Simulation summary

ωB97M-V/SMD//B3LYP-D4 with no outer waters predicts that aqueous [SbOF2(OH)3]²⁻ (octahedral, singlet) has a net atomic charge of antimony from intrinsic atomic orbitals of 2.39 e, a mean IAO charge of the coordinated fluorine atoms of -0.70 e, a mean q_IAO per OH ligand of -0.58 e, an IAO charge on the oxo ligand of -1.25 e and a most positive IAO partial charge among the hydrogen atoms of 0.391 e.

ωB97M-V/SMD//B3LYP-D4 with no outer waters gives aqueous-phase [SbF2(OH)2]− (sawhorse geometry, spin singlet) a net atomic charge of antimony from intrinsic atomic orbitals of 1.64 e, a mean IAO charge of the coordinated fluorine atoms of -0.74 e, a mean q_IAO per OH ligand of -0.57 e and a most positive IAO partial charge among the hydrogen atoms of 0.385 e.

ωB97M-V/SMD//B3LYP-D4 with no outer waters gives the aqueous species Sb(OH)4(H2O)2⁺ (geometry: distorted octahedral, multiplicity: 1) a net atomic charge of antimony from intrinsic atomic orbitals of 2.44 e, a mean q_IAO per OH ligand of -0.47 e, a ⟨q_IAO⟩ of the H₂O ligands of 0.23 e and a most positive IAO partial charge among the hydrogen atoms of 0.458 e.

ωB97M-V/SMD//B3LYP-D4 with no outer waters gives aqueous-phase [Sb(OH)6]− (octahedrally coordinated, singlet spin state) a net atomic charge of antimony from intrinsic atomic orbitals of 2.39 e, a mean q_IAO per OH ligand of -0.56 e and a most positive IAO partial charge among the hydrogen atoms of 0.393 e.